Calculated properties

crystal, symmetry, system, theory, remark, isotropic ²⁹Si hyperfine coupling a [MHz], axial ²⁹Si hyperfine coupling b (A∥ = a + 2b) [MHz]
diamond cubic Si, Fd-3m, "Te on Si's site next to a vacancy of Si, charge -1, spin 1/2, about Cs symmetry, nucleus: Si with 3 Si at 2.35 to 2.36 Å and 1 Te at 2.62 Å, 4.52 Å from the atom with the most spin, mean of 2 alike", PBEsol on HSE06 geometries, the isotropic part lacks core polarization, -11.8, -2.96